Calculated properties

Formula  Space group  System  Theory  Remark  Result
aeschynite-type calcium metatantalate  -  vacancy-mediated calcium self-diffusion, ion charge: 2, path: the easiest  r2SCAN on a learned potential's paths  -  activation energy for migration 3.06 eV
tetragonal strontium titanate  -  interstitial silver (Ag_i) diffusion, 2+ charge state, unpaired electrons: 1  RPA+ on r2SCAN's orbitals  The program warned of lost_moment; this method missed its lab check  migration energy E_m for 3D transport 2.07 eV
bixbyite scandium oxide  Ia-3, No. 206  interstitial zinc (Zn_i) diffusion, 2+ charge state  r²SCAN  -  migration barrier for 3D percolation 0.77 eV
hexagonal lanthanum oxide  P-3m1, No. 164  interstitial tantalum (Ta_i) diffusion, 2+ charge state, unpaired electrons: 3  r²SCAN  -  migration barrier within the (0 0 1) plane 2.17 eV
zincblende boron arsenide  -  interstitial bromine (Br_i) diffusion, 1- charge state  RPA+ on r2SCAN's orbitals  r2SCAN's gap at that k-point is only 0.43 eV in one structure, and the RPA is unsure at small gaps; this method missed its lab check  migration energy E_m for 3D transport 1.06 eV
rutile titanium dioxide  P4_2/mnm, No. 136  interstitial silver (Ag_i) diffusion, 2+ charge state, unpaired electrons: 1  r²SCAN  The test that the top is a first-order saddle didn't settle  migration energy barrier along the [0 0 1] direction 0.44 eV; E_m (3D, upper bound) 0.78 eV
orthorhombic yttrium fluoride  -  interstitial iron (Fe_i) diffusion, 3+ charge state, unpaired electrons: 5  RPA+ on HSE06's orbitals  this method missed its lab check  diffusion barrier along [0 1 0] 1.90 eV
zincblende boron nitride  -  interstitial antimony (Sb_i) diffusion, 1- charge state  HSE06  In earlier runs, with structures that HSE06 relaxed itself, its barrier was 5.65 eV, so r2SCAN's may not suit this or the later methods; this method missed its lab check  migration energy E_m for 3D transport 5.40 eV